Computed values

At the r²SCAN+rVV10 level, a free-standing (112) slab of tetragonal (P42/nmc) HfO2 with 10 cation layers (orientation given in the axes of a 3.6 × 3.6 × 5.2 Å cell, both faces clean) (remark: not checked against measurements; it may have no barrier to the lower form; only metastable) shows a separation of cation layers 1 and 2 (layer 1 outermost, mean of the two faces) of 1.477 Å, a separation of cation layers 3 and 4 (layer 1 outermost, mean of the two faces) of 1.746 Å, a separation of cation layers 4 and 5 (layer 1 outermost, mean of the two faces) of 1.833 Å and a separation of cation layers 5 and 6 (layer 1 outermost, mean of the two faces) of 1.794 Å. According to r²SCAN on HSE06 geometries, osmium at the titanium position (OsTi) in antiferrodistortive SrTiO3 (charge +3, spin 1/2, about C1 symmetry, nucleus: O with 1 Os at 1.82 Å, 1 Ti at 2.21 Å and 2 Sr at 2.75 to 2.80 Å, 1.82 Å from the atom with the most spin) (remark: some of the distortion may be the host's own; in a test radical the isotropic part was over 25% off the all-electron value) has an a_iso(¹⁷O) of 2.37 MHz and a ¹⁷O anisotropic HFCC A_aniso (A∥ = A_iso + 2A_aniso) of -1.99 MHz. At the transition-state theory on RPBE//r²SCAN+rVV10 level, the reaction AsHC(CH3)3* → AsH* + H* + CH2C(CH3)2(g) (β-hydride elimination; the group's β H atom goes to a surface Ge atom that is two bonds from its site) at the two atoms of one dimer (Ge-AsHC(CH3)3 and Ge-H) on clean Ge(001)-(2×1) apart from the reaction site (2.56 nm² surface cell) (remark: not checked against measurements; a lower path may exist) shows a log10(k/s⁻¹) at 300 °C of -3.9, a log10(k/s⁻¹) at 400 °C of -1.4 and a log10(k/s⁻¹) at 500 °C of 0.6. At the PBE0-D3(BJ)//ωB97X-D3(BJ) level, the homogeneous gas-phase protolytic reaction between BCl(OH)2 and H2O producing B(OH)3 and HCl shows a ΔH of reaction at 298 K of -39.0 kJ/mol.